First-principles data

## the reaction MoO2I2* → MoO2I* + I* on Mo(110) precovered with 14.3 Zn per nm², 1.12 nm² cell
optB88-vdW//rev-vdW-DF2 results
remark: the same calculation in rev-vdW-DF2 missed its lab check on clean surfaces' barriers; an adsorbed state may be short-lived; it may split as it lands
forward activation barrier from the adsorbed reactant: 0.02 eV

## diplatinum silicide in I4/mmm, unsupported nanowire of diameter 0.63 nm with its axis along [001], made, 12 atoms per repeat, as Pt8Si4, 300 K, current along the wire, by projection on atomic spheres
r²SCAN results
relative contribution of under-coordinated atoms to the ballistic conductance: 97.0 %

## 4H-silicon carbide, nearest-neighbor N(C)–Ga(Si) pair, in its lowest form at each charge
DD-r2SCAN results
remark: not checked against measurements
relaxation volume ΔV_rel of the 0 charge state: 1.4 Å³
formation energy sensitivity to equibiaxial tensile strain in the (001) plane for the defect with charge 0, ∂E_form/∂ε: -34 meV/%
strain derivative of the defect formation energy under uniaxial tension along [100], charge state 0: -14 meV/%

## gas-phase reaction between RuOF₄ and HI yielding the addition product Ru(OH)F₄I
r2SCAN-D4//ωB97X-D3(BJ) results
remark: not checked against measurements; spin-contaminated
H(TS) − H(separated reactants) at 298 K on the singlet (S = 0) surface: 76.9 kJ mol⁻¹